[DFT-r2SCAN] MnFeNi6 [P4/mmm]: density of states within about 0.2 eV of the Fermi level = 0.454 states/eV per atom, spin polarisation near the Fermi level = -38.18 %, largest spin moment on one atom = 3.670 μB
[revPBE] trigonal WMo₃N₄ [P3̄m1, trigonal]: density of states within about 0.2 eV of the Fermi level = 0.370 states/eV per atom
[PBE+D3(BJ)] trigonal WSnS₃Se [P3m1, trigonal]: density of states within about 0.2 eV of the Fermi level = 0.279 states/eV per atom, shear modulus (Hill average) = 21.72 GPa, Young's modulus (Hill average) = 56.67 GPa, elastic constant C11 = 140.0 GPa, elastic constant C12 = 37.54 GPa, elastic constant C13 = 24.27 GPa
[DFT-r2SCAN] TaNb3N4 [P3m1], at 9 GPa: density of states within about 0.2 eV of the Fermi level = 0.478 states/eV per atom
[DFT-PBEsol] rhombohedral TiNbC [R3m, rhombohedral]: density of states within about 0.2 eV of the Fermi level = 0.731 states/eV per atom, mean Fermi velocity = 3.326 10⁵ m/s, Drude plasma energy (mean over directions) = 4.455 eV, Drude plasma energy (in the basal plane) = 4.272 eV, Drude plasma energy (along c) = 4.801 eV, resistivity times mean free path, ρλ (mean over directions) = 9.977 10⁻¹⁶ Ω m²
[TPSS] HfVSi2 [R-3m], on the lattice of HfTaSi2: density of states within about 0.2 eV of the Fermi level = 0.743 states/eV per atom, mean Fermi velocity = 2.939 10⁵ m/s
[RPBE] tetragonal YCo₂Ge₂ [I4/mmm, tetragonal]: density of states within about 0.2 eV of the Fermi level = 0.633 states/eV per atom
[SCAN] LiY2Pt [Fm-3m]: density of states within about 0.2 eV of the Fermi level = 0.716 states/eV per atom, mean Fermi velocity = 3.575 10⁵ m/s